Compound	Case	Functional	Remark	Result
S solute atom at the Σ3 (111) symmetric tilt grain boundary about [1-10] in fcc Cu	one solute atom per 0.66 nm²	DFT (PBEsol)	the same calculation in r2SCAN missed its lab check	segregation energy at the most stable site, relative to a substitutional site in bulk Cu (negative = favorable segregation) -0.02 eV
Co at the Cu(111)/TaN(0001) coincidence interface with N-terminated WC-type TaN	substituting for Cu 0.8 Å from the interface plane, one solute atom per 0.66 nm², matched at 4:3 surface cells, rotated by 30°, TaN strained by -0.6% and -0.6%	DFT (r2SCAN)	not checked against measurements; an idealized interface, with no sites tried inside the TaN	energy of the segregated solute minus that of the solute on a substitutional site in bulk Cu -0.39 eV
S at the Cu/TiN coincidence phase boundary with (111) planes facing each other and Ti-terminated TiN	most stable interstitial site, one solute atom per 0.66 nm², matched at 4:3 surface cells, rotated by 30°, TiN strained by -2.4% and -2.4%	DFT (r2SCAN)	not checked against measurements; an idealized interface, with no sites tried inside the TiN	energy of the segregated solute minus that of the solute on a substitutional site in bulk Cu -0.71 eV